Relaxed structures from a DFT study of Tl on Si's site at the 30° Shockley partial in Si (Fd-3m)

They can include metastable forms and reference structures, such as a clean host or a free molecule. Learned potentials proposed many of the starting structures, and made any amorphous part.

The defect in the dipole's cell (Si575Tl, charge +1), relaxed in r2SCAN:
576
Lattice="20.5541 -18.8822 0.9265 19.5229 18.8822 -0.7957 0 0 15.3992" pbc="T T T"
Si 11.995 9.023 -0.309
Si 27.566 9.824 -0.274
Si 25.376 6.677 -0.182
Si 25.359 9.027 -0.191
Si 14.234 9.805 -0.199
Si 14.263 12.172 -0.177
Si 16.547 3.532 -0.082
Si 23.216 3.534 -0.07
Si 16.497 5.888 -0.149
Si 23.166 5.887 -0.128
Si 18.722 6.668 -0.123
Si 18.705 9.024 -0.139
Si 20.928 9.808 -0.138
Si 20.939 12.165 -0.109
Si 16.503 12.951 -0.117
Si 23.157 12.952 -0.137
Si 23.195 15.308 -0.069
Si 21.01 2.742 -0.043
Si 16.564 15.31 -0.043
Si 18.804 16.106 -0.021
Si 12.378 -0.411 0.141
Si 18.909 -0.398 0.086
Si 14.549 0.389 0.07
Si 21.112 0.388 0.069
Si 27.692 0.426 0.098
Si 12.422 -2.778 0.266
Si 25.752 -2.755 0.282
Si 28.089 -6.674 0.425
Si 10.288 -6.034 0.431
Si 10.284 -3.725 0.434
Si 8.048 -6.725 0.549
Si 30.369 -3.543 0.538
Si 30.341 -5.909 0.558
Si 5.878 -2.771 0.666
Si 32.617 -2.739 0.841
Si 5.954 -0.39 0.844
Si 3.79 0.411 0.935
Si 39.553 -0.408 1.059
Si 37.361 0.395 1.108
Si 4.064 2.765 1.162
Si 6.332 3.529 1.243
Si 32.806 -0.388 1.26
Si 6.376 5.893 1.323
Si 33.11 3.604 1.419
Si 33.129 5.943 1.469
Si 8.625 6.642 1.525
Si 30.901 2.861 1.631
Si 28.698 6.709 1.592
Si 28.687 9.051 1.62
Si 10.884 9.81 1.602
Si 9.187 -0.624 1.713
Si 10.949 2.694 1.682
Si 13.136 5.877 1.686
Si 26.495 5.909 1.733
Si 15.358 9.027 1.739
Si 24.25 9.804 1.743
Si 13.172 3.515 1.765
Si 26.53 3.555 1.786
Si 19.838 5.882 1.811
Si 15.366 6.666 1.761
Si 22.054 6.667 1.798
Si 22.035 9.02 1.783
Si 17.589 9.809 1.782
Si 17.609 12.168 1.811
Si 24.253 12.153 1.77
Si 19.837 12.954 1.825
Si 17.674 2.743 1.866
Si 24.334 2.749 1.857
Si 19.89 3.528 1.871
Si 19.89 15.311 1.897
Si 22.114 16.11 1.878
Si 15.593 -0.401 2.044
Si 22.227 -0.404 2.008
Si 28.809 -0.396 1.993
Si 11.245 0.368 2.038
Si 17.797 0.391 2.009
Si 24.413 0.392 1.992
Si 17.961 -16.118 2.086
Si 20.187 -15.32 2.073
Si 20.237 -12.963 2.149
Si 20.172 -3.539 2.121
Si 15.724 -2.755 2.131
Si 22.388 -2.756 2.133
Si 15.818 -12.16 2.198
Si 22.468 -12.18 2.169
Si 15.819 -9.811 2.226
Si 22.484 -9.821 2.201
Si 18.035 -9.029 2.193
Si 18.012 -6.676 2.182
Si 24.706 -6.682 2.234
Si 13.569 -5.907 2.241
Si 20.229 -5.894 2.176
Si 13.526 -3.553 2.192
Si 26.897 -3.537 2.245
Si 30.878 0.604 2.249
Si 11.386 -9.067 2.341
Si 24.717 -9.044 2.252
Si 26.938 -5.9 2.319
Si 9.17 -2.883 2.325
Si 29.122 -2.724 2.337
Si 29.202 -9.859 2.414
Si 11.374 -6.728 2.366
Si 31.468 -6.701 2.503
Si 6.941 -5.954 2.492
Si 6.961 -3.615 2.541
Si 33.708 -5.918 2.67
Si 33.759 -3.553 2.746
Si 7.259 0.367 2.693
Si 36.022 -2.778 2.817
Si 2.72 -0.404 2.852
Si 0.53 0.4 2.902
Si 36.288 -0.421 3.024
Si 34.12 0.379 3.106
Si 7.478 2.706 3.152
Si 34.198 2.76 3.293
Si 32.025 6.716 3.413
Si 9.747 3.431 3.539
Si 29.787 3.714 3.519
Si 9.753 5.821 3.484
Si 29.784 6.024 3.529
Si 11.99 6.637 3.589
Si 11.999 9.014 3.551
Si 27.58 9.814 3.572
Si 14.315 2.735 3.731
Si 27.648 2.769 3.703
Si 16.492 5.883 3.702
Si 23.175 5.888 3.721
Si 18.716 6.667 3.727
Si 25.384 6.684 3.665
Si 18.704 9.024 3.709
Si 25.364 9.034 3.658
Si 14.234 9.807 3.655
Si 20.927 9.81 3.711
Si 14.26 12.175 3.68
Si 20.945 12.167 3.738
Si 16.5 12.951 3.74
Si 23.165 12.958 3.708
Si 21.016 2.744 3.806
Si 16.539 3.525 3.77
Si 23.223 3.534 3.78
Si 16.556 15.31 3.817
Si 23.217 15.314 3.774
Si 18.793 16.106 3.836
Si 18.936 -0.397 3.934
Si 25.513 -0.402 3.936
Si 21.131 0.391 3.924
Si 27.685 0.4 3.876
Si 21.275 -16.115 3.992
Si 16.882 -15.316 4.035
Si 23.517 -15.321 4.019
Si 19.052 -2.751 4.036
Si 12.224 -0.429 4.048
Si 14.437 0.385 3.952
Si 16.915 -12.959 4.105
Si 23.575 -12.962 4.097
Si 19.135 -12.173 4.083
Si 19.144 -9.816 4.115
Si 21.368 -9.035 4.122
Si 21.348 -6.678 4.11
Si 16.901 -5.893 4.108
Si 23.574 -5.9 4.143
Si 16.846 -3.541 4.056
Si 23.52 -3.543 4.08
Si 12.415 -2.774 4.123
Si 25.74 -2.749 4.13
Si 25.817 -12.189 4.165
Si 12.506 -9.834 4.237
Si 25.843 -9.821 4.19
Si 14.712 -9.03 4.161
Si 14.691 -6.681 4.155
Si 28.084 -9.044 4.31
Si 28.094 -6.665 4.268
Si 10.245 -5.914 4.288
Si 10.225 -3.553 4.297
Si 30.348 -3.46 4.317
Si 8.045 -6.722 4.399
Si 30.334 -5.85 4.369
Si 5.92 -2.789 4.508
Si 6.136 -0.428 4.631
Si 32.636 -2.739 4.66
Si 3.93 0.394 4.737
Si 30.936 0.608 4.71
Si 39.5 -0.408 4.945
Si 32.991 -0.406 5.008
Si 37.309 0.397 5.002
Si 4.085 2.757 5.001
Si 6.347 3.521 5.077
Si 33.135 3.613 5.238
Si 6.386 5.889 5.164
Si 30.933 2.867 5.348
Si 33.139 5.951 5.313
Si 8.631 6.645 5.369
Si 10.876 9.84 5.441
Si 10.921 2.68 5.548
Si 13.128 5.862 5.541
Si 28.691 6.733 5.486
Si 28.685 9.067 5.492
Si 13.157 3.497 5.622
Si 26.536 3.555 5.625
Si 26.495 5.909 5.583
Si 15.36 6.658 5.612
Si 22.054 6.669 5.643
Si 15.358 9.02 5.588
Si 22.033 9.022 5.631
Si 17.59 9.803 5.632
Si 24.245 9.812 5.587
Si 24.247 12.157 5.621
Si 28.995 -0.357 5.704
Si 17.678 2.746 5.713
Si 24.34 2.748 5.71
Si 19.891 3.531 5.717
Si 19.839 5.885 5.657
Si 17.615 12.162 5.658
Si 19.843 12.952 5.672
Si 19.9 15.31 5.74
Si 22.126 16.109 5.719
Si 17.817 0.394 5.837
Si 17.957 -16.116 5.945
Si 20.184 -15.317 5.93
Si 15.624 -0.401 5.854
Si 22.239 -0.401 5.869
Si 24.433 0.394 5.853
Si 20.237 -12.959 6.002
Si 15.826 -12.154 6.043
Si 22.466 -12.173 6.022
Si 18.038 -9.025 6.044
Si 18.013 -6.672 6.036
Si 20.231 -5.891 6.029
Si 13.533 -3.555 6.041
Si 20.174 -3.537 5.974
Si 15.73 -2.754 5.974
Si 22.389 -2.754 5.986
Si 11.089 0.349 5.988
Si 15.823 -9.805 6.076
Si 22.488 -9.813 6.051
Si 24.722 -9.033 6.102
Si 24.717 -6.669 6.082
Si 13.575 -5.907 6.084
Si 26.921 -3.51 6.084
Si 11.387 -9.065 6.166
Si 11.378 -6.728 6.168
Si 26.952 -5.879 6.162
Si 29.158 -2.688 6.162
Si 29.203 -9.854 6.261
Si 31.449 -6.658 6.335
Si 6.936 -5.956 6.347
Si 9.144 -2.872 6.303
Si 6.944 -3.619 6.421
Si 33.697 -5.903 6.522
Si 33.739 -3.536 6.601
Si 2.786 -0.404 6.647
Si 7.091 0.396 6.647
Si 36.001 -2.768 6.673
Si 0.596 0.401 6.708
Si 36.177 -0.404 6.913
Si 9.141 -0.62 6.959
Si 33.978 0.421 7.004
Si 7.448 2.725 7.022
Si 34.166 2.785 7.147
Si 29.844 3.572 7.338
Si 9.745 5.83 7.336
Si 32.031 6.722 7.26
Si 9.731 3.442 7.395
Si 29.826 5.926 7.364
Si 11.984 6.646 7.434
Si 11.995 9.025 7.388
Si 27.565 9.831 7.424
Si 27.66 2.779 7.539
Si 25.368 6.699 7.499
Si 25.354 9.042 7.5
Si 14.235 9.806 7.5
Si 14.264 12.173 7.519
Si 27.851 0.429 7.626
Si 14.329 2.735 7.579
Si 16.547 3.532 7.619
Si 23.218 3.536 7.623
Si 16.498 5.888 7.552
Si 23.167 5.89 7.569
Si 18.722 6.669 7.577
Si 18.706 9.025 7.561
Si 20.928 9.809 7.562
Si 20.94 12.166 7.592
Si 16.505 12.951 7.582
Si 23.158 12.953 7.564
Si 23.195 15.309 7.631
Si 25.639 -0.389 7.745
Si 21.011 2.744 7.653
Si 16.567 15.309 7.654
Si 18.807 16.107 7.677
Si 21.292 -16.114 7.835
Si 12.375 -0.41 7.842
Si 18.911 -0.397 7.79
Si 14.546 0.389 7.774
Si 21.115 0.391 7.772
Si 16.867 -15.315 7.888
Si 23.531 -15.322 7.859
Si 23.583 -12.962 7.941
Si 19.134 -12.171 7.934
Si 16.842 -3.535 7.909
Si 23.537 -3.531 7.926
Si 19.051 -2.75 7.888
Si 16.912 -12.957 7.956
Si 25.825 -12.191 8.009
Si 19.148 -9.814 7.965
Si 25.847 -9.821 8.037
Si 14.709 -9.029 8.011
Si 21.372 -9.03 7.973
Si 14.683 -6.68 8.007
Si 21.358 -6.672 7.959
Si 16.895 -5.889 7.959
Si 23.585 -5.89 7.99
Si 12.422 -2.777 7.966
Si 25.763 -2.74 7.97
Si 12.495 -9.814 8.087
Si 28.093 -6.657 8.116
Si 10.288 -6.032 8.13
Si 10.284 -3.724 8.134
Si 28.086 -9.039 8.157
Si 8.048 -6.721 8.249
Si 30.327 -5.832 8.221
Si 30.333 -3.436 8.176
Si 5.879 -2.771 8.366
Si 32.612 -2.721 8.525
Si 5.953 -0.39 8.544
Si 3.788 0.412 8.636
Si 39.571 -0.408 8.752
Si 37.388 0.399 8.794
Si 32.867 -0.378 8.931
Si 4.065 2.766 8.862
Si 6.332 3.531 8.943
Si 6.377 5.896 9.022
Si 33.127 3.619 9.112
Si 33.14 5.956 9.166
Si 8.626 6.649 9.223
Si 30.91 2.909 9.295
Si 28.699 6.729 9.292
Si 28.688 9.065 9.321
Si 10.879 9.834 9.286
Si 9.184 -0.623 9.415
Si 10.948 2.695 9.382
Si 26.52 3.606 9.434
Si 13.135 5.879 9.384
Si 26.489 5.943 9.407
Si 15.357 9.029 9.438
Si 24.251 9.804 9.444
Si 24.343 2.755 9.547
Si 13.171 3.516 9.465
Si 19.839 5.883 9.51
Si 15.366 6.667 9.461
Si 22.055 6.669 9.496
Si 22.036 9.021 9.483
Si 17.589 9.81 9.483
Si 17.608 12.169 9.511
Si 24.253 12.153 9.471
Si 19.837 12.954 9.525
Si 28.853 -0.35 9.621
Si 17.676 2.745 9.565
Si 19.893 3.529 9.569
Si 19.89 15.312 9.598
Si 22.114 16.109 9.579
Si 15.593 -0.4 9.745
Si 22.273 -0.395 9.688
Si 11.243 0.368 9.739
Si 17.798 0.392 9.709
Si 24.483 0.4 9.653
Si 17.97 -16.114 9.784
Si 20.193 -15.317 9.773
Si 20.242 -12.959 9.848
Si 20.187 -3.53 9.821
Si 15.726 -2.753 9.831
Si 22.407 -2.747 9.832
Si 30.934 0.644 9.828
Si 15.827 -12.15 9.896
Si 22.472 -12.175 9.868
Si 15.825 -9.802 9.925
Si 22.49 -9.815 9.9
Si 18.042 -9.021 9.892
Si 18.02 -6.668 9.881
Si 24.716 -6.671 9.932
Si 13.572 -5.903 9.941
Si 20.238 -5.886 9.875
Si 13.527 -3.55 9.892
Si 26.915 -3.516 9.936
Si 11.389 -9.06 10.04
Si 24.722 -9.035 9.95
Si 26.948 -5.882 10.014
Si 9.17 -2.883 10.026
Si 29.133 -2.681 10.036
Si 29.202 -9.85 10.11
Si 11.376 -6.723 10.066
Si 31.459 -6.666 10.17
Si 6.942 -5.954 10.194
Si 6.961 -3.615 10.242
Si 33.707 -5.91 10.361
Si 33.756 -3.546 10.432
Si 7.255 0.367 10.394
Si 36.024 -2.776 10.51
Si 2.719 -0.404 10.555
Si 0.529 0.4 10.605
Si 36.329 -0.423 10.709
Si 34.173 0.38 10.78
Si 7.477 2.707 10.851
Si 34.204 2.761 10.987
Si 32.032 6.723 11.111
Si 9.747 3.433 11.238
Si 29.797 3.728 11.203
Si 9.752 5.825 11.181
Si 29.791 6.036 11.226
Si 11.995 9.027 11.239
Si 11.988 6.646 11.283
Si 27.581 9.812 11.277
Si 27.667 0.551 11.414
Si 14.315 2.736 11.431
Si 27.618 2.869 11.353
Si 16.492 5.884 11.401
Si 23.177 5.889 11.418
Si 18.718 6.666 11.427
Si 25.387 6.682 11.362
Si 18.705 9.024 11.409
Si 25.365 9.031 11.359
Si 14.232 9.811 11.352
Si 20.928 9.809 11.411
Si 14.256 12.18 11.376
Si 20.945 12.167 11.439
Si 16.497 12.953 11.439
Si 23.166 12.954 11.411
Si 21.021 2.745 11.503
Si 16.54 3.526 11.469
Si 23.228 3.535 11.472
Si 16.552 15.313 11.515
Si 23.216 15.312 11.476
Si 18.79 16.107 11.535
Si 18.951 -0.395 11.624
Si 25.551 -0.379 11.63
Si 21.155 0.392 11.605
Si 21.277 -16.114 11.692
Si 16.886 -15.312 11.732
Si 23.518 -15.32 11.72
Si 19.059 -2.748 11.733
Si 12.224 -0.428 11.747
Si 14.436 0.386 11.651
Si 16.92 -12.955 11.803
Si 23.577 -12.96 11.797
Si 19.14 -12.169 11.782
Si 19.148 -9.81 11.814
Si 21.374 -9.028 11.821
Si 21.358 -6.669 11.809
Si 16.905 -5.89 11.807
Si 23.586 -5.888 11.842
Si 16.85 -3.538 11.756
Si 23.548 -3.525 11.782
Si 12.415 -2.774 11.823
Si 25.78 -2.73 11.832
Si 25.819 -12.186 11.864
Si 12.51 -9.828 11.936
Si 25.846 -9.817 11.888
Si 14.716 -9.025 11.86
Si 14.694 -6.676 11.854
Si 28.086 -9.037 12.009
Si 28.099 -6.652 11.966
Si 10.245 -5.914 11.988
Si 10.225 -3.553 11.997
Si 30.361 -3.457 12.019
Si 8.045 -6.723 12.102
Si 30.344 -5.851 12.061
Si 5.919 -2.79 12.209
Si 31.091 0.648 12.214
Si 6.133 -0.428 12.332
Si 32.648 -2.744 12.355
Si 3.926 0.393 12.44
Si 33.06 -0.417 12.679
Si 39.495 -0.407 12.65
Si 37.302 0.396 12.71
Si 4.084 2.757 12.702
Si 6.346 3.52 12.777
Si 33.134 3.61 12.932
Si 6.385 5.889 12.863
Si 30.928 2.851 13.028
Si 33.137 5.95 13.012
Si 8.631 6.645 13.068
Si 10.878 9.835 13.138
Si 10.921 2.681 13.246
Si 13.126 5.867 13.237
Si 28.696 6.717 13.193
Si 28.687 9.057 13.196
Si 13.157 3.5 13.319
Si 26.53 3.555 13.331
Si 26.494 5.909 13.288
Si 15.36 6.659 13.311
Si 22.057 6.667 13.343
Si 15.356 9.022 13.286
Si 22.034 9.02 13.332
Si 17.588 9.804 13.331
Si 24.249 9.802 13.293
Si 24.248 12.151 13.324
Si 17.68 2.746 13.411
Si 24.332 2.754 13.41
Si 19.895 3.529 13.416
Si 19.841 5.884 13.357
Si 17.612 12.164 13.357
Si 19.841 12.952 13.371
Si 19.897 15.31 13.44
Si 22.123 16.109 13.419
Si 15.628 -0.401 13.549
Tl 29.053 -0.34 13.46
Si 17.824 0.393 13.529
Si 24.438 0.401 13.541
Si 17.953 -16.116 13.645
Si 20.182 -15.318 13.63
Si 22.241 -0.399 13.561
Si 20.236 -12.959 13.701
Si 15.827 -12.156 13.742
Si 22.466 -12.174 13.721
Si 18.039 -9.025 13.743
Si 18.014 -6.672 13.735
Si 20.232 -5.891 13.727
Si 13.533 -3.556 13.741
Si 20.177 -3.535 13.671
Si 15.731 -2.754 13.672
Si 22.396 -2.752 13.682
Si 11.089 0.349 13.687
Si 15.821 -9.806 13.776
Si 22.487 -9.813 13.751
Si 24.722 -9.038 13.802
Si 24.715 -6.671 13.783
Si 13.575 -5.908 13.783
Si 26.938 -3.51 13.804
Si 11.387 -9.068 13.867
Si 11.378 -6.731 13.868
Si 26.952 -5.889 13.868
Si 29.203 -9.853 13.959
Si 31.452 -6.665 14.034
Si 6.935 -5.957 14.048
Si 9.144 -2.873 14.002
Si 29.231 -2.883 13.964
Si 6.944 -3.62 14.121
Si 33.696 -5.906 14.224
Si 33.74 -3.539 14.304
Si 7.092 0.396 14.346
Si 35.999 -2.767 14.375
Si 2.78 -0.404 14.351
Si 0.587 0.399 14.415
Si 36.152 -0.402 14.621
Si 9.142 -0.62 14.658
Si 33.941 0.417 14.724
Si 7.449 2.725 14.721
Si 34.15 2.78 14.85
Si 9.745 5.829 15.035
Si 32.023 6.707 14.961
Si 9.732 3.441 15.094
Si 29.843 3.508 15.052
Si 29.825 5.881 15.067
Si 11.984 6.645 15.133
Si 14.329 2.736 15.277
Si 27.635 2.767 15.257
Si 21.288 -16.115 15.535
Si 25.533 -0.404 15.493
Si 16.857 -15.32 15.587
Si 23.528 -15.324 15.559
Si 23.58 -12.965 15.641
Si 19.129 -12.176 15.634
Si 16.839 -3.538 15.607
Si 23.525 -3.541 15.627
Si 19.048 -2.752 15.584
Si 16.905 -12.962 15.657
Si 25.822 -12.198 15.709
Si 19.143 -9.818 15.665
Si 25.843 -9.829 15.738
Si 14.704 -9.037 15.711
Si 21.368 -9.036 15.672
Si 14.68 -6.686 15.707
Si 21.35 -6.678 15.659
Si 16.892 -5.893 15.658
Si 23.578 -5.9 15.691
Si 12.489 -9.826 15.787
Si 28.081 -9.054 15.86
